crystal & symmetry & case & method & remark & result \\
\hline
cubic intermetallic NaIn$_{3}$ & Pm$\bar{3}$m, No. 221 & neutral O in an interstitial position (O$_\text{i}$), 32-atom cell, In-rich growth conditions & BEEF-vdW & doubtful: it includes the strain energy of another functional's geometry & defect formation energy -2.1 eV \\
tetragonal AsInS$_{4}$ & I$\bar{4}$, No. 82 & Ge substitutional on As (GeAs), 1 out of 5 & MS0 & doubtful: it includes the strain energy of another functional's geometry & substitution energy 0.4 eV \\